First-principles data

Within r²SCAN+rVV10, CaSiH (R-3m) is found to have a decomposition energy (negative if stable) of 34 meV atom⁻¹ and a density of states at the Fermi level of 0.16 per eV per atom.
Within r²SCAN+rVV10, Sr3Ru(CN)4 (Cm) is found to have a decomposition energy (negative if stable) of 117 meV atom⁻¹.
Within r²SCAN+rVV10, Sc2MoO6 (P312) is found to have a decomposition energy (negative if stable) of 64 meV atom⁻¹.
Within DFT-r2SCAN, Ti3Ag3O (P4/mmm) is found to have a decomposition energy (negative if stable) of 54 meV atom⁻¹ and a density of states at the Fermi level of 0.37 per eV per atom.
Within r²SCAN+rVV10, K2BaAu3Sb3 (P63/mcm) is found to have a decomposition energy (negative if stable) of 29 meV atom⁻¹.
Within r²SCAN+rVV10, BaMg2RhH8 (Pmmm) is found to have a decomposition energy (negative if stable) of 35 meV atom⁻¹ and a density of states at the Fermi level of 0.13 per eV per atom.
ZrO2 (zirconium(IV) oxide) (Pnma) was studied in DFT-r2SCAN, where its decomposition energy (negative if stable) equals 21 meV atom⁻¹.
Within DFT-r2SCAN, BaTaNbO6 (Pc) is found to have a decomposition energy (negative if stable) of 1 meV atom⁻¹.
CaTe3 (P4/mmm) was studied in r²SCAN+rVV10, where its decomposition energy (negative if stable) equals 74 meV atom⁻¹ and its density of states at the Fermi level equals 0.29 per eV per atom.
YIn2 (P6/mmm) was studied in DFT-r2SCAN, where its decomposition energy (negative if stable) equals 47 meV atom⁻¹ and its density of states at the Fermi level equals 0.45 per eV per atom.
Within DFT-r2SCAN, SnPO3F (stannous monofluorophosphate) (P1) is found to have a decomposition energy (negative if stable) of 27 meV atom⁻¹.
Ca6BiAsN2 (P4/mmm) was studied in r²SCAN+rVV10, where its decomposition energy (negative if stable) equals 6 meV atom⁻¹.
LuPdGe (P-62m) was studied in DFT-r2SCAN, where its decomposition energy (negative if stable) equals 89 meV atom⁻¹ and its density of states at the Fermi level equals 0.31 per eV per atom.
Within DFT-r2SCAN, Cd2Al3O6 (I-43m) is found to have a decomposition energy (negative if stable) of 64 meV atom⁻¹.
Within DFT-r2SCAN, PtSiSb (P21/c) is found to have a decomposition energy (negative if stable) of 9 meV atom⁻¹.
SrTlAs (Pnma) was studied in r²SCAN+rVV10, where its decomposition energy (negative if stable) equals 57 meV atom⁻¹.
Within r²SCAN+rVV10, Li3Be2I7 (C2) is found to have a decomposition energy (negative if stable) of 31 meV atom⁻¹.
Rb2Pb2Si4O11 (P-1) was studied in DFT-r2SCAN, where its decomposition energy (negative if stable) equals 15 meV atom⁻¹.
Zr2PI2 (P-3m1) was studied in r²SCAN+rVV10, where its decomposition energy (negative if stable) equals -49 meV atom⁻¹ and its density of states at the Fermi level equals 0.23 per eV per atom.
Within DFT-r2SCAN, GdCo2RhB2 (Cmmm) is found to have a decomposition energy (negative if stable) of 31 meV atom⁻¹ and a density of states at the Fermi level of 0.29 per eV per atom.
Within DFT-r2SCAN, LaNi2P2 (I4/mmm) is found to have a decomposition energy (negative if stable) of 20 meV atom⁻¹, a cohesive energy of the solid of 5.05 eV/atom and a density of states at the Fermi level of 0.38 per eV per atom.
BaMo2N4 (P6322) was studied in DFT-r2SCAN, where its decomposition energy (negative if stable) equals 63 meV atom⁻¹ and its density of states at the Fermi level equals 0.28 per eV per atom.
Within DFT-r2SCAN, Cu3Al (P63/mmc) is found to have a decomposition energy (negative if stable) of -1 meV atom⁻¹ and a density of states at the Fermi level of 0.30 per eV per atom.
Sr3O(O2)2 (C2/m) was studied in DFT-r2SCAN, where its decomposition energy (negative if stable) equals 31 meV atom⁻¹.
Within DFT-r2SCAN, Pt2AgIn (I4/mmm) is found to have a decomposition energy (negative if stable) of 19 meV atom⁻¹ and a density of states at the Fermi level of 0.26 per eV per atom.
Within DFT-r2SCAN, Zr2SiAs3 (P-4m2) is found to have a decomposition energy (negative if stable) of 33 meV atom⁻¹ and a density of states at the Fermi level of 0.26 per eV per atom.
Within DFT-r2SCAN, La2MgTl (Fm-3m) is found to have a decomposition energy (negative if stable) of 32 meV atom⁻¹ and a density of states at the Fermi level of 0.99 per eV per atom.
RbBiMo2O8 (rubidium bismuth double molybdate) (Pccm) was studied in r²SCAN+rVV10, where its decomposition energy (negative if stable) equals 10 meV atom⁻¹.
LaAlH6 (R-3) was studied in DFT-r2SCAN, where its decomposition energy (negative if stable) equals -52 meV atom⁻¹.
Within DFT-r2SCAN, CsScHf2O6 (Imm2) is found to have a decomposition energy (negative if stable) of 10 meV atom⁻¹.
SbSeI (C2/m) was studied in r²SCAN+rVV10, where its decomposition energy (negative if stable) equals 26 meV atom⁻¹.
Within DFT-r2SCAN, ordered PbBr0.5Cl1.5 (R3m) is found to have a decomposition energy (negative if stable) of 32 meV atom⁻¹.